compound & space group & case & experiment & theory & remark & result \\
\hline
LaNaO$_{2}$ & I4$_{1}$/amd & (001) surface, 5.7 Å thick layer & - & PBEsol & - & EA 1.20 eV \\
SnTiS$_{4}$ & P2/m & Hf at the Ti position (Hf$_\text{Ti}$), 1/4 substitution & - & PBE+D3(BJ) & - & D(E) averaged from about 0.4 eV below to about 0.4 eV above E$_{F}$ 0.164 states/eV per atom \\
geikielite (TiMgO$_{3}$) & R$\bar{3}$ & - & formation enthalpy -1572.6 kJ/mol, or -3.2598 eV/atom (geikielite, 298.15 K) & PBE & - & heat of formation -2.94 eV atom⁻¹ \\
SnPbO$_{3}$ & Cmcm & (110) surface, 9.3 Å thick layer & - & r2SCAN & - & EA 3.46 eV \\
SrGa2 & P6/mmm & Ta substituting for Sr, 1 in 8 & - & SCAN & doubtful: it includes the strain energy of another functional's geometry & energy of substitution 4.31 eV \\
PdPt & C2/m & (100) surface, 18.2 Å thick layer & - & PBE & - & D(E) averaged from about 0.2 eV below to about 0.2 eV above E$_{F}$ 2.093 states/eV per atom \\
Ta$_{3}$TiC$_{3}$ & R3m & - & - & PET-MAD-S 1.6 (machine-learned potential) & - & compression modulus 238 GPa \\
Ge6SiC3 & Cm & - & - & PBE & - & D(E) averaged from about 0.4 eV below to about 0.4 eV above E$_{F}$ 0.075 states/eV per atom \\
BiSb$_{3}$Te$_{6}$ & Cm & P at the Te position (P$_\text{Te}$) (site 4 of 6), 1/18 substitution & - & PBE+D3(BJ) & - & energy of substitution 0.89 eV \\
AlIn$_{2}$P$_{2}$Sb & I4mm & (100) surface, 5.6 Å thick layer & - & PBE & - & surface energy 0.43 J m-2 \\
Mo$_{2}$PAs$_{3}$ & Cm & Si at the As position (Si$_\text{As}$) (site 1 of 3), doped with 5.56% silicon & - & PBEsol & - & a 8.906 angstrom; b-axis length 3.237 angstrom; c lattice constant 7.619 angstrom; doped-site bond distance d$_{avg}$, averaged over the 8 nearest neighbours 2.719 angstrom; ΔV/V (per-atom volumes) -0.424 % \\
MoTiHfN$_{3}$ & Pm & - & - & r2SCAN & - & volume 10.5 A^3/atom \\